Simulation summary

SrMg11Ni in C2/m, neutral Mg-on-Ni antisite defect, simulation box of 52 atoms by HSE06 => DOS within ~0.4 eV of E_F 0.443 states/eV per atom
NiSi, (001) film, about 8 Å thick, with Co for the outermost Ni by HSE06 => DOS within ~0.2 eV of E_F 0.235 states/eV per atom